First-principles data

| Crystal | Case | Functional | Remark | Result |
|---|---|---|---|---|
| OH-terminated amorphous SiO$_2$ (4.1 OH nm⁻²) | reaction C4H10O3P* + H2 → BuPO3H2 + H* at a full inhibitor layer of butylphosphonic acid (bound by BuPO3H2 + OH* → PC4H10O3* + H2O; 3.4 per nm²), 1.45 nm² cell, gas at 10 Pa | transition-state theory on ωB97M-V//r²SCAN+rVV10 | r2SCAN+rVV10 missed its lab check on layers' densities and losses; one patch of a glass that a learned potential made; the slab has a lower form | E$_a$(from adsorbed state, 250 °C) in the Arrhenius rate law 1.62 eV; log10 of the rate constant from the adsorbed state in s⁻¹ at 250 °C -6.5; log10(k_−1/s⁻¹) for the reverse step at 250 °C 3.5; −k$_B$ d ln k$_{des}$/d(1/T) of the gaseous product at 250 °C 1.29 eV; log10[k$_{des}$(product) (s⁻¹)] at 250 °C 6.9; log10 of the reaction probability at 250 °C -19.2 |
| pristine Ru(0001) | reaction SiH2(NEt2)2 → C8H21N2Si* + H* (by C-H scission; SiH2(NEt2)2 = bis(diethylamino)silane) at a full inhibitor layer of (dimethylamino)trimethylsilane (bound by SiMe3(NMe2) → SiC5H14N* + ½ H2; 1.9 per nm²), 1.57 nm² cell, gas at 10 Pa | transition-state theory on rev-vdW-DF2//r²SCAN+rVV10 | not checked against measurements; an unconfirmed saddle; the inhibitors move aside, over an unknown barrier; with estimated vibrations | E$_a$(from adsorbed state, 250 °C) in the Arrhenius rate law 0.72 eV; log10 of the rate constant from the adsorbed state in s⁻¹ at 250 °C 4.5; log10(k_−1/s⁻¹) for the reverse step at 250 °C 6.8; log10 of the reaction probability at 250 °C -11.0 |
| β-Si3N4(0001) with 6.0 Si-H and 6.0 NH per nm² | reaction Si-H* + aniline → Si-NHPh* + H2, 1.50 nm² cell, gas at 10 Pa | transition-state theory on ωB97M-V//r²SCAN+rVV10 | r2SCAN+rVV10 missed its lab check on sticking probabilities | E$_a$(from adsorbed state, 250 °C) in the Arrhenius rate law 2.37 eV; log10 of the rate constant from the adsorbed state in s⁻¹ at 250 °C -10.7; log10(k_−1/s⁻¹) for the reverse step at 250 °C -14.2; log10 of the reaction probability at 250 °C -21.9 |